First-principles data

At the optB88-vdW//rev-vdW-DF2 level, CH₃NNH on the (111) surface of platinum (remark: the same calculation in rev-vdW-DF2 missed its lab check) shows an adsorption energy (negative if bound) of -1.61 eV and a formation energy (against CH4(g), NH3(g) and H2(g)) of 2.10 eV.
At the PBE0-D3(BJ)//ωB97X-D3(BJ) level, gaseous Mo(cod)(CO)4 (name: tetracarbonyl(1,5-cyclooctadiene)molybdenum) (remark: not checked against measurements) shows a vertical ionization energy of 7.30 eV, an adiabatic ionization energy of 7.10 eV, an adiabatic electron affinity of 0.24 eV and an anion vertical detachment energy of 1.22 eV.
At the rev-vdW-DF2 level, the reaction 5/2 Mo(s) + CH3OH(g) → Mo2C(s) + 1/2 MoO2(s) + 2 H2(g) (remark: not checked against measurements) shows an electronic reaction energy of -1.41 eV, a reaction free energy with each gas at 1 bar (200 °C) of -2.13 eV, a reaction free energy with each gas at 1 bar (300 °C) of -2.19 eV and a reaction free energy with each gas at 1 bar (400 °C) of -2.26 eV.
At the DFT (PBEsol) level, polar o-ZrO₂ with 3.12% of the cations replaced by Ba and 1.56% of the O sites left vacant as compensation ((001) film at +3% biaxial strain, one quasi-random Zr31BaO63 cell, single domain, axis 1 the long one and 3 along the polarization as counted from fluorite) (remark: not checked against measurements) shows a piezoelectric constant e33 of -2.53 C/m², a piezoelectric constant e31 of -4.10 C/m², a piezoelectric constant e32 of -2.82 C/m², a piezoelectric constant e15 of -0.84 C/m² and a piezoelectric constant e24 of 0.31 C/m².
At the r2SCAN on r2SCAN+rVV10 geometries level, a surface Ru atom (bonded to 9 Ru, and to C of the adsorbate; 1.2 Å below the adsorbate-free surface's top heavy atom) beside intact adsorbed (2,4-dimethylpentadienyl)(ethylcyclopentadienyl)ruthenium on Ru(0001) surface with a 1/4 ML p(2×2) oxygen adlayer in hcp hollow sites (coverage 0.99 per nm²) shows a Bader charge of Ru (ground state) of 0.08 e and a Bader charge of Ru (with the core hole, counting its charge) of -0.22 e.
According to r2SCAN meta-GGA, an O atom (bonded to 1 Ga and 3 Zn; 3.00 Å from the defect) at an O vacancy holding two H (charge +2; as one H on metal and a hydroxyl; the missing O was bonded to 1 In, 1 Ga and 2 Zn; nearest metals Zn at 1.8 Å, Zn at 2.0 Å, Ga at 2.2 Å, In at 2.9 Å and Zn at 3.3 Å) in a-InGaZnO (In:Ga:Zn = 2:1:2) (remark: not checked against measurements; a learned potential made the glass; without the cell's charged background, about 0.2 eV higher per unit of positive charge; with the core hole its sign may differ) has an initial-state O 1s binding-energy shift (relative to its element's mean in the defect-free film) of 0.38 eV and an initial-state O 1s binding-energy shift (relative to the same atom without the defect) of 0.14 eV.
At the B2GP-PLYP-D3(BJ)//ωB97X-D3(BJ) level, the gas-phase electron-impact dissociative ionization GaCl(OH) + e⁻ → OH⁺ + GaCl + 2e⁻ (remark: not checked against measurements) shows a thermochemical threshold energy at 0 K of 15.00 eV.
At the transition-state theory on ωB97M(2)//PBE0-D3(BJ) level, the gas-phase reaction TiEt(NMe2)3 → TiH(NMe2)3 + C2H4 (remark: not checked against measurements) shows a log10 of the high-pressure rate constant in s⁻¹ (200 °C) of -4.9, a log10 of the high-pressure rate constant in s⁻¹ (300 °C) of -1.8 and a log10 of the high-pressure rate constant in s⁻¹ (400 °C) of 0.4.